Computed values

| compound | space group | system | functional | remark | result |
|---|---|---|---|---|---|
| Ta,N-codoped polar orthorhombic Hf₀.₅Zr₀.₅O₂ (Pca2₁) with Ta on 12.5% of cation sites and N on 6.25% of anion sites | - | zero stress, one Hf₁₄Zr₁₄Ta₄O₆₀N₄ special quasirandom structure (SQS) | r2SCAN | not checked against measurements | cell length a 5.254 Å; b lattice parameter 5.030 Å; c-axis length 5.070 Å |
| GaN(0001) with F:Ga(top) = 3:4 | - | reaction GaBr2* + F* + SiBr4(g) → GaBr3* + SiFBr3(g) at a top Ga atom (originally bonded to 3 N and 3 F), surface unit cell of 1.40 nm² | ωB97M-V//r2SCAN+rVV10 | not checked against measurements; a state may be metastable; the polar slab has an unscreened field | reaction energy of the ligand's uptake -1.07 eV |
| unsupported (100) nanosheet comprising 6 cationic layers of m-HfO₂ (P21/c) | - | 1 × 3 O removed and 1 × 2 N added per 27 Å² of each surface | r2SCAN+rVV10 | not checked against measurements | separation of cation layers 1 and 2 (layer 1 outermost, mean of the two faces) 2.048 Å; separation of cation layers 2 and 3 (layer 1 outermost, mean of the two faces) 2.788 Å; separation of cation layers 3 and 4 (layer 1 outermost, mean of the two faces) 2.234 Å |
| intermediate state in Si-N bond cleavage by OH⁻(aq) in SiBN represented by the cluster SiF₃-NHBH₂ | - | 3 further explicit waters, etchant at 1 mol/L, associative path; at this point: adduct | ωB97M-V/SMD//B3LYP-D4 | - | Wiberg bond index (WBI) for the Si-N bond to the departing group 0.66; IAO charge on the central Si atom 1.97 e; IAO charge on the leaving N -0.96 e; Si-O Wiberg bond order (new bond) 0.70 |
| YAl₃N₄ | Cm | bismuth-for-aluminum substitution, ordered compound, not a random alloy, Wyckoff site 2a, 4 × N at d_avg = 1.96 Å | r2SCAN | - | number of unpaired electrons (q = +2) 0.0; number of unpaired electrons (q = +1) 1; number of unpaired electrons (q = 0) 0.0; number of unpaired electrons (q = -1) 1; number of unpaired electrons (q = -2) 0.0; m_loc(Bi), q = +1, PAW-sphere projection 0.03 Bohr magnetons |
| α-cristobalite SiO₂ (101) with silanol number αOH = 4.9 nm⁻² (single silanols) | - | C atom (in CH2Zn; bonded to 2 H and Zn) of the adsorbed product of the step O-ZnMe* + H → O-Zn(CH2)* + H2 (earlier: ZnMe2 binds at O-H and loses Me as CH4), at a coverage of 0.61/nm² | PBEsol ΔSCF on r2SCAN+rVV10 geometries | not checked against measurements; the product may have lower forms; less sure, as electrons probably drifted into a level that the hole pulls down; about the mean of a spin-split line | core-level C 1s binding-energy shift (relative to C bonded to 3 H and Zn in gaseous ZnMe2) 0.52 eV |
| the reaction H2O* + O* → 2 OH* on Ir(111) precovered with 9.7 O per nm² | - | 1.03 nm² cell | rev-vdW-DF2 | the layer rearranges into a higher form than its reference, and a lower one may exist; the search may have missed a lower arrangement of the layer | transition-state O–H bond length for the bond being broken 1.17 Å; H···O distance in the TS geometry (bond making) 1.26 Å; TS imaginary mode frequency with a frozen slab (absolute value) 635 cm⁻¹; net Bader charge on the adsorbate in the activated complex -0.68 e; ΔE_ZPE‡ for the forward reaction -0.11 eV |
| a Si vacancy near the interface of SiO2 on Si0.75Ge0.25(110) strained to Si | - | 6.7 Å into the Si0.75Ge0.25 from interface 1, at a site bonded to 2 Ge + 2 Si | TASK | one site in one model; shallow levels aren't counted | thermodynamically stable charge state for EF at the Si₀.₇₅Ge₀.₂₅ valence band maximum 0.00 e; charge state with the lowest formation energy for EF at the CBM of Si₀.₇₅Ge₀.₂₅ -2 e |
| hydroxylated α-Al2O3(0001), with 15.3 bridging OH per nm² | - | reaction O-H* + SbCl3 → O-SbCl2* + HCl (first ligand exchange), 1.37 nm² cell | ωB97M-V//r2SCAN+rVV10 | r2SCAN+rVV10 missed its lab check on barriers; a higher saddle may lie on the way | transition-state energy relative to the adsorbed state 1.04 eV; apparent barrier referenced to separated reactants 0.09 eV; Ea,rev (from an intermediate) 0.83 eV |
| gas-phase dissociation LaEt2(OH) → LaEt2 + OH | - | - | r2SCAN-D4//ωB97X-D3(BJ) | not checked against measurements | BDE(0 K) 5.19 eV |
| beta-Si3N4 | P63/m | Hf on Si's site next to Si on N's site, charge -2, spin 1/2, on the N site with 3 Si at a mean 1.74 Å, about C1 symmetry, nucleus: Si with 3 N at 1.75 to 1.87 Å and 1 Si at 2.46 Å, 2.46 Å from the atom with the most spin | HSE06 | the isotropic part lacks core polarization | smallest-magnitude principal value of the ²⁹Si hyperfine tensor 6.78 MHz; ²⁹Si principal hyperfine coupling constant (intermediate in magnitude) 9.17 MHz; largest-magnitude principal component of A(²⁹Si) 10.2 MHz |
| a shorted capacitor of polar (Pca21) ZrO2 (001) between Ti-ended TiN(111) electrodes | - | 10 cation planes thick, rock-salt TiN strained to fit the film, abrupt single-domain model, polarization counted from cubic fluorite | PBEsol on r2SCAN+rVV10 geometries | the same calculation in HSE06 missed its lab check; a band edge is near the Fermi level in r2SCAN+rVV10, so carriers may spill into the film; electrons in the film probably pin an interface's barrier | EC − EF at the interface that the polarisation points away from 0.77 eV; electron Schottky barrier height with polarization pointing toward the interface 0.21 eV; depth of the valence-band maximum below the electrode Fermi level (P away from the interface) 3.10 eV; p-type SBH (polarization into the interface) 3.65 eV |
| single adatom of Co on Ru(0001) with one quarter of its top-layer sites taken by Mo | - | - | r2SCAN+rVV10 | the added element's arrangement is assumed | nearest Ru neighbor distance at the minimum-energy binding site 2.42 Å; elevation above the unadsorbed surface's outermost atom at the energetically lowest site 1.82 Å; Bader partial charge at the energetically preferred site 0.20 e; adatom spin moment magnitude (Hirshfeld) at the preferred adsorption site 2.29 Bohr magnetons |
| supported Fe_6 cluster on bare GaAs(110) | - | lowest-energy isomer identified, without surface reaction | HSE06+D3(BJ)//r2SCAN+rVV10 | the same calculation in r2SCAN+rVV10 missed its lab check; includes a change of depth between the clusters; a larger cell may hold a lower, longer shape; rests on an intact structure that is metastable against reacting with the surface | fragmentation energy into adsorbed clusters of 4 and 2 atoms 0.94 eV |
| GeO₂ glass | - | reaction Ge-O + HCl → Ge-Cl + H-O of one molecule with one Ge-O bond, single typical site: bond length 1.74 Å, Ge under attack with 4 O neighbors, departing O with 2 Ge neighbors and a bond angle of 126° | transition-state theory on r2SCAN+rVV10 | not checked against measurements; a learned potential made the glass; may be several orders of magnitude too high; the highest of 2 saddles; rough, as the saddle's unstable mode wasn't resolved; the attacked bond doesn't fully break; no tunnelling or back reaction | log₁₀ of the elementary-step rate constant in s⁻¹ once the molecule has reached the bond, at 25 °C -2.9; log10 of the rate in s⁻¹, normalized per bond, at the equilibrium gas loading for 1 bar and 25 °C -7.5 |
| wurtzite aluminum nitride | P6₃mc | strontium-for-aluminum substitution, charge +1, spin 1, about Cs symmetry, nucleus: Sr with 5 N at 2.28 to 2.90 Å, part of the defect, 2.3 Å from the atom with the most spin | DD-PBE0 on HSE06 geometries | the isotropic part lacks core polarization | a_iso(⁸⁷Sr) -25.7 MHz; b(⁸⁷Sr) (hyperfine convention A∥ = a + 2b) -6.19 MHz |
| cubic yttrium oxide | Ia3̄ | hafnium-for-yttrium substitution neighboring a hafnium-for-yttrium substitution, charge -1, spin 1/2, on the Y site with 6 O at a mean 2.28 Å and the Y site with 6 O at a mean 2.28 Å, about C1 symmetry, nucleus: Hf with 6 O at 2.01 to 2.20 Å, part of the defect, 3.45 Å from the atom with the most spin | HSE06 | - | net unpaired spin inside the atomic Voronoi polyhedron 0.002 electrons; Nd↑ − Nd↓ in the atom's PAW sphere 0.001 electrons |
| out-of-plane pair of neighboring C_Se substitutions in unsupported monolayer 2H-WSe₂ | - | - | rev-vdW-DF2 | such values missed their lab check | acceptor ionization energy (-/0) 0.69 eV; E_CBM - E(-/0) 0.91 eV; vacuum-aligned ε(0/-1) -4.62 eV; E(2-/-) - E_VBM 1.64 eV; E_CBM - E(2-/-) -0.04 eV; vacuum-aligned ε(-1/-2) -3.67 eV |
| a free-standing (100) film of 6 cation layers cut from polar orthorhombic (Pca21) Hf0.5Zr0.5O2 | - | polar axis c, Hf and Zr in alternate planes, 1×2 cell, bare, doped with 1 Ce for Hf per 51 Å² cell, dopants in the second cation layer at the face with the lower vacuum level before doping | r2SCAN+rVV10 | not checked against measurements; the k-mesh can miss a band edge | ionization potential, face with the higher vacuum level before doping 7.58 eV; IE at the face with the lower vacuum level in the undoped film 7.33 eV; χ, face with the higher vacuum level pre-doping 5.77 eV; electron affinity at the face with the lower pre-doping vacuum level 5.52 eV; theoretical energy band gap (counting any surface states) 1.81 eV |
| ruthenium aluminide | Pm3̄m | interstitial iodine atom, most stable configuration, I chemical potential from HI (reactant) and H₂ (product) | PBEsol on rescaled r2SCAN geometries | not checked against measurements; the lowest interstitial has a host atom off its site, which may take a high barrier to reach; the small cell strains the interstitial, raising its energy | E_sol (no ZPE) 7.85 eV; heat of solution with the ZPE correction calculated in r2SCAN 7.87 eV |
| interstitial N₂ in amorphous Ga-Zn-O (Ga:Zn = 1:2) | - | relative to N₂ gas with EF at the conduction band minimum, for a void-adjacent site whose q = 0 configuration is N₂ bound end-on to Zn at 2.33 Å, distal N not metal-bound | HSE06 | a learned potential made the glass; not checked against measurements; without dispersion; one site in one model | defect formation energy E^f[X^q] for q = 0 0.52 eV |
| bare CuO(111) | - | reaction CuCl2* + PMe3(g) → CuCl2(PMe3)* at a top Cu atom (originally bonded to 3 O), 1.39 nm² cell | rev-vdW-DF2//r2SCAN+rVV10 | not checked against measurements; a state may be metastable; its electronic state is in doubt; r2SCAN+rVV10 distorts this crystal's cell | reaction energy of the ligand's uptake -1.02 eV |
| Si₃H₈* → SiH₃SiH₂* + SiH₃* step on Si-terminated tetragonal-phase MoSi₂(112) at an Br pre-coverage of 6.5 nm⁻² | - | 1.24 nm² surface supercell | rev-vdW-DF2 | not checked against measurements; the surface itself rearranges; the layer rearranges into a higher form than its reference, and a lower one may exist; the layer has a lower arrangement that the search missed | reaction energy for separately adsorbed reactants and products 0.11 eV |
| diamond-cubic Ge | Fd-3m | C on Ge's site next to Ga on Ge's site, in its lowest form at each charge | r2SCAN | - | relaxation volume in charge state -1 with the Fermi level at the valence band maximum -27.0 Å³; relaxation volume (charge state -1, electron reservoir at the CBM) -34.5 Å³; strain derivative of the defect formation energy, dE_f/dε, for biaxial tension in the (001) plane, q = -1, EF at the VBM 158 meV/%; strain derivative of the defect formation energy for uniaxial stress along [110] (tensile strain positive), charge state -1, EF at the VBM, minimum over defect orientations 76 meV/%; maximum strain derivative of the defect formation energy over orientations, uniaxial tension along [110], charge state -1, Fermi level at the VBM 78 meV/% |